tetragonal CsAuO2 (cesium gold oxide) [I41/amd, no. 141]; r2SCAN; theoretical band gap: 2.2 eV
ν-DyBO3 [P-1]; G0W0 from r2SCAN (remark: 4f levels left out); theoretical excess of the least direct gap over the band gap by G0W0, before the exciton: 0.00 eV